When Ti5Pt4Ga (P4/mmm) is calculated with r²SCAN, the total magnetic moment per atom is 0.0 Bohr magnetons per atom.